compound & symmetry & case & theory & remark & result & experimental value \\
\hline
Y$_{2}$PtAuBi$_{2}$ & P$\bar{4}$m2 & without spin polarization & r2SCAN & - & density ρ 10.42 g/cm^3; E$_{coh}$ per atom 4.57 eV/atom; density of states at the Fermi level 0.51 per eV per atom & - \\
TlPF$_{6}$ (thallous hexafluorophosphate) & Fm$\bar{3}$m & - & HSE06 & - & calculated lowest direct bandgap 7.54 eV & - \\
Ti$_{6}$O$_{11}$ & Amm2 & - & r2SCAN+U & - & net magnetization 0.06 μB per atom & - \\
PrRu₂Be₃ & No. 191 & - & PBE & - & density ρ 7.13 g/cm^3; energy relative to competing phases 150 meV/atom; density of states at the Fermi level 0.79 per eV per atom & - \\
V$_{3}$MoIr$_{2}$B$_{4}$ & Pmm2 & - & r2SCAN & - & formation energy -0.65 eV/atom & - \\
BF$_{3}$ (boron(III) fluoride) & P3$_{1}$21 & - & HSE06 & - & calculated lowest direct bandgap 10.84 eV & - \\
CsLuO$_{2}$ & P6$_{3}$/mmc & - & r2SCAN+rVV10 & - & density ρ 8.05 g/cm^3; energy relative to competing phases -25 meV/atom; E$_{coh}$ per atom 5.68 eV/atom & CsLuO2 (phase not stated): density 7.8 g/cm³ \\
Cs9Mn5F24 & I4/mmm & - & r2SCAN+U & the magnetic order is undecided & net magnetization 0.11 μB per atom & - \\
CaYRu2O6 & Amm2 & bands: r2scan, kelvin: 600 & r2SCAN+DMFT on the frontier bands at 600 K, paramagnetic & - & PM-phase bandgap E$_{g}$ with the frontier bands treated in DMFT 0.0 eV; single-axis long-lived local moment of the paramagnetic phase with the frontier bands treated in DMFT 1.2 Bohr magnetons; instantaneous m$_{loc}$ along one axis (DMFT, frontier bands) 1.45 Bohr magnetons & - \\
VCoNi2 & Cmcm & no spin & r2SCAN & - & formation energy -0.13 eV/atom & - \\
KSbF$_{6}$ (potassium antimony hexafluoride) & Cmcm & - & PBE & - & cell volume per atom 27.4 Å3/atom & - \\
Hf3TaON5 & P1 & - & HSE06 & - & net magnetization 0.00 μB per atom & - \\